Calculations on BeSe2 (Pnnm) with r2SCAN-L yield a formation energy of -0.27 eV/atom.
With r2SCAN, we obtain for TiFeO3 (R-3m) (on the lattice of TiRuO3) a computed band gap of 0.00 eV.
With r2SCAN, we obtain for SiGa (I-4m2) a density of states within about 0.2 eV of the Fermi level of 0.415 states/eV per atom and a mean Fermi velocity of 11.70 10⁵ m/s.
With PBEsol+DMFT, we obtain for CoInS₂ (No. 194) a computed band gap of 0.00 eV.
With r2SCAN, we obtain for Ni₇Ta (No. 225) (+3% [110] uniaxial strain) (remark: doubtful) an energy relative to the unstrained cell of 6.627 meV/atom and a uniaxial stress, positive in tension of 6.109 GPa.
With r2SCAN+rVV10+SOC, we obtain for Ni3Ga (I4/mmm) (+0.75% uniaxial strain along [110]) a mean Fermi velocity of 1.782 10⁵ m/s.
With PBEsol, we obtain for CuScSeTe (No. 160) an elastic constant C44 of 1.16 GPa and a Poisson's ratio (Hill average) of 0.454.
Calculations on AuH₃Rb₄ (No. 69) with PBEsol yield a density of 3.798 g/cm³, a mean distance to the nearest neighbour of 2.983 Å, a lattice constant a of 9.156 Å, a lattice constant b of 12.41 Å, a lattice constant c of 16.68 Å and a mean distance from the Rb site to its 6 nearest neighbours of 3.120 Å.